| Formula | Symmetry | Functional | Result |
|---|---|---|---|
| Rb2Sm2PaTe6 | C2/m, monoclinic | r2SCAN+rVV10 shifted to the HSE06 gap | refractive index at 589 nm normal to the ab plane 2.30; refractive index nb at 589 nm 2.62; refractive index for 589 nm light polarised parallel to the a-axis 2.62 |
| Hf2Pt2GaBi | I-42d, tetragonal | r2SCAN shifted to the HSE06 gap | no(589 nm) 5.24; refractive index nc at 589 nm 5.30 |